Calculated properties

We ran PBE on TiSiO4 [P2] and found that its formation energy is -2.91 eV per atom.
When intermetallic SrAuNiSn2 [P4/nmm] is calculated with PBE, the formation energy is -0.50 eV per atom.
We ran PBE on MoReS2Se2 [P-6m2] (remark: doubtful: it includes the strain energy of another functional's geometry) and found that its formation energy is -0.45 eV per atom.
We ran PBE on Li2MgSb (lithium magnesium antimonide) [P4/mmm] and found that its formation energy is -0.43 eV per atom.
We ran r²SCAN on TaNb3P4 (tantalum niobium phosphide) [Cc] (Cc order with 50% unlike pairs) (remark: doubtful: it includes the strain energy of another functional's geometry) and found that its formation energy is -1.07 eV per atom.
We ran LDA on Sn2SrCaTi4O12 [I4/mmm] and found that its formation energy is -3.02 eV per atom.
When Ge2ZrTiO6 [P4mm] is calculated with r²SCAN (remark: doubtful: it includes the strain energy of another functional's geometry), the formation energy is -2.38 eV per atom.
When MgZrN2 (magnesium zirconium nitride) [Ima2] is calculated with PBE (remark: doubtful: it includes the strain energy of another functional's geometry), the formation energy is -0.89 eV per atom.
In the lab, ZnAl2O4 (Fd-3m) shows a formation enthalpy of -3.0668 eV/atom (298 K). When ZnAl2O4 (zinc aluminum oxide) [Pnma] is calculated with PBE, the formation energy is -2.48 eV per atom.
When NbSiC2 [P63mc] is calculated with SevenNet-l3i5 (machine-learned potential), the formation energy is 0.06 eV per atom.
When TaNbP2 [P-6m2] is calculated with PBE, the formation energy is -1.02 eV per atom.
We ran PBEsol on BaSrHf2S6 (barium strontium hafnium sulfide) [P-6m2] and found that its formation energy is -1.78 eV per atom.
When La3AgSiS7 [P6_3] is calculated with PBE, the formation energy is -1.61 eV per atom.
When SiO2 (P42/mnm) is measured, the formation enthalpy is -874.4 kJ/mol (stishovite, 298 K). When rutile-type SiO2 is calculated with PBE (remark: doubtful: it includes the strain energy of another functional's geometry), the formation energy is -2.58 eV per atom.
We ran PW91 on Mg3Zn5Te8 (magnesium zinc telluride) [Pm] (remark: doubtful: it includes the strain energy of another functional's geometry) and found that its formation energy is -0.62 eV per atom.
When IrCoAl2 [P4/mmm] is calculated with PBE, the formation energy is -0.78 eV per atom.
When GaAl6P7 (gallium aluminum phosphide) [I-4m2] is calculated with PBEsol, the formation energy is -0.55 eV per atom.
When intermetallic AgCuSn [P3m1] is calculated with r2SCAN+rVV10 (remark: doubtful: it includes the strain energy of another functional's geometry), the formation energy is 0.23 eV per atom.
When intermetallic Co2NiAl [I4/mmm] is calculated with SevenNet-0 (machine-learned potential), the formation energy is -0.27 eV per atom.
We ran PBEsol on LuAlTa2O8 [P2] and found that its formation energy is -3.17 eV per atom.
When Y2AlBN4 [Cm] is calculated with rev-vdW-DF2 (remark: doubtful: it includes the strain energy of another functional's geometry), the formation energy is -1.23 eV per atom.
We ran AM05 on intermetallic AuPb4 [Ccce] (started as Aea2) (remark: doubtful: it includes the strain energy of another functional's geometry) and found that its formation energy is -0.02 eV per atom.
Experiment gives NbC (Fm-3m) a formation enthalpy of -134.9 kJ/mol, or -0.6991 eV/atom (298 K). We ran revPBE on cubic NbC and found that its formation energy is -0.62 eV per atom.
When HgZnSeTe [R3m] is calculated with TPSS, the formation energy is -0.28 eV per atom.